Calculated properties

With rVV10, we obtain for monoclinic C$_7$H$_4$Cl$_2$O (P2$_1$, monoclinic) (+3% biaxial strain in the (001) plane, other dimensions held) an electron effective mass of 3.38 m_e.
With MACE-MPA-0 (machine-learned potential), we obtain for orthorhombic Bi$_2$CdMgNaRb (Pmm2, orthorhombic) a formation energy of -0.36 eV/atom.